crystal & space group & case & method & remark & result \\
\hline
hafnon (HfSiO4) & - & complex of a Si antisite on the Hf site and an O vacancy, charge +2, Cs symmetry, local vibrational mode: the 2nd highest of 5, mostly of atoms other than the defect's Si, in a phonon gap & HSE06 at r2SCAN's lattice & its lab check passed, but had no case like this & harmonic frequency calculated in the 96-atom host supercell 841 cm^-1 \\
Mo (110), bare & - & reaction [C5H13O2Si]* + Mo(CO)6 → [C5H13O2Si]Mo(CO)5* + CO at a full inhibitor layer of trimethoxy(propyl)silane (bound by Si(nPr)(OMe)3 → SiC5H13O2* + CH2O* + ½ H2; 2.0 per nm²), 1.54 nm² cell & optB88-vdW//r2SCAN+rVV10 & not checked against measurements; the top may be a constrained point on the way into the layer & TS energy relative to separated reactants 0.32 eV \\
amorphous SiBCN with 8% H (modelled as Si28B24N54C8H10) & - & one N2 molecule, at one cell's lowest site, centred 3 Å from the nearest atom of the undisturbed glass, closest contact N to H 2.62 Å & r2SCAN on r2SCAN+rVV10 geometries & not checked against measurements; the glass is a bond-switching model; for the intact gas, which may also react with the glass & gas insertion energy E_ins (w.r.t. the free gas, negative for binding) -0.06 eV \\
monoclinic HfO2 & P21/c & Mo on Hf's site & r2SCAN with HSE06 band edges & a further charge may be stable & highest stable defect charge state 2 e \\
O-vacancy defect in a-In-Ga-Zn-O of metal composition In:Ga:Zn = 3:2:1 (atomic) & - & 174-atom sample no. 8 & HISS + transition-state theory with r2SCAN prefactors & a learned potential made the glass; not checked against measurements & common logarithm of the defect's diffusion coefficient in cm² s⁻¹, charge state +2, 100 °C -22.3; common logarithm of the defect's diffusion coefficient in cm² s⁻¹, charge state +2, 200 °C -17.9; common logarithm of the defect's diffusion coefficient in cm² s⁻¹, charge state +2, 300 °C -15.1; common logarithm of the defect's diffusion coefficient in cm² s⁻¹, charge state +2, 400 °C -13.1 \\
Ti3AlC2 MAX phase & - & r2SCAN structure & r2SCAN + Boltzmann transport with a constant mean free path & this method missed its lab check; so anisotropic that a polycrystal's value can lie far from the mean & Hall carrier density at 295 K from the absolute value of the average Hall coefficient 1.63 ×10²² cm⁻³; μ_Hall/ℓ (T = 295 K, MFP ℓ in nm) 1.91 cm² V⁻¹ s⁻¹ \\
reaction 1/2 [RuCl2(CO)3]2(g) + H2(g) → Ru(s) + 3 CO(g) + 2 HCl(g) & - & - & ωB97M(2) with measured sublimation enthalpies & the same calculation in ωB97M-V missed its lab check & enthalpy of reaction at 298 K 2.51 eV \\
aqueous cleavage of the Ge-N bond of Ge(OH)3-NHGeH3 (a cluster model of germanium oxynitride) by OH⁻ & - & 3 further explicit waters, etchant at 1 mol/L, associative path & ωB97M-V/SMD//B3LYP-D4 & this method missed its lab check & reactant complex (RC) electronic energy relative to infinitely separated reactants -80.4 kJ/mol; relative electronic energy of TS1 (Ge–O formation and H transfer, separated reactants set to zero) -41.4 kJ/mol; electronic energy change from the separated reactants to the first intermediate (adduct) -94.3 kJ/mol; second-step (H transfer) transition-state electronic energy relative to the reactants at infinite separation -59.9 kJ/mol; electronic energy ΔE of intermediate 2 (adduct) referenced to the free reactants -79.0 kJ/mol; electronic energy ΔE of the third TS (transfer of H) measured from the isolated reactants -64.2 kJ/mol \\